Computed values

We ran DFT (PBEsol) on TaMoCo8Al2 (P3m1) and found that its bulk elastic modulus is 242 GPa.

When Mn2CoMg (F-43m) is calculated with MACE-MPA-0 (machine-learned potential) (remark: not the ground state), the bulk elastic modulus is 106 GPa.

When PbBiPO6 (P312) (on the lattice of BaBiPO6) is calculated with SevenNet-0 (machine-learned potential), the bulk elastic modulus is 69 GPa.

We ran PET-OMat-S (machine-learned potential) on MgZn3Se4 (Cm) and found that its bulk elastic modulus is 53 GPa.

We ran DFT (PBEsol) on Mg2Al2O5 (P6_3/mmc) and found that its bulk elastic modulus is 172 GPa.

When Pt5Cu (P-62m) is calculated with MEAM (force field), the bulk elastic modulus is 252 GPa.

When LiMgLa2Co2Si4 (C222) is calculated with PET-OMat-S (machine-learned potential), the bulk elastic modulus is 90 GPa.

When Ce2ZnNiN (P4/mmm) is calculated with DFT (PBEsol), the bulk elastic modulus is 104 GPa.

We ran SevenNet-l3i5 (machine-learned potential) on Ti6NO (R-3) and found that its bulk elastic modulus is 107 GPa.

When Ba4SiBr4 (C2/m) is calculated with PET-MAD-S 1.6 (machine-learned potential), the bulk elastic modulus is 15 GPa.

We ran DFT (r2SCAN) on Mn2Ir4TlAl (P4/mmm) (remark: not the ground state) and found that its bulk elastic modulus is 205 GPa.

When ZrNiCuSi2 (I-4m2) is calculated with SevenNet-0 (machine-learned potential), the bulk elastic modulus is 146 GPa.

When Sr2BaPBi (P4/mmm) is calculated with PET-MAD-S 1.6 (machine-learned potential), the bulk elastic modulus is 29 GPa.

When Hf4NbC5 (I4/m) is calculated with SevenNet-l3i5 (machine-learned potential), the bulk elastic modulus is 254 GPa.

We ran MACE-MPA-0 (machine-learned potential) on TiCoCu (Cmcm) and found that its bulk elastic modulus is 148 GPa.

We ran MACE-MPA-0 (machine-learned potential) on La2Cu2ZnCd (P-3m1) and found that its bulk elastic modulus is 51 GPa.

We ran PET-OMAD-S (machine-learned potential) on Cu2HgPbS3Se (Cc) and found that its bulk elastic modulus is 61 GPa.

We ran hybrid DFT (HSE06) on SnGeO4 (I-4m2) and found that its bulk elastic modulus is 184 GPa.

We ran PET-OMat-S (machine-learned potential) on Hf2Ti4AuSb (Pm) and found that its bulk elastic modulus is 120 GPa.

When InAlPBi (P3m1) is calculated with DFT (r2SCAN), the bulk elastic modulus is 54 GPa.

We ran DFT (PBEsol) on ZrMnRhGe (F-43m) and found that its bulk elastic modulus is 204 GPa.

When CdHgSe2 (R3m) is calculated with DFT (r2SCAN), the bulk elastic modulus is 51 GPa.

When MgAl3 (I4/mmm) (on the lattice of VAl3) is calculated with DFT (r2SCAN), the bulk elastic modulus is 150 GPa.

When Rb2NiCl5 (I4mm) is calculated with hybrid DFT (HSE06), the bulk elastic modulus is 11 GPa.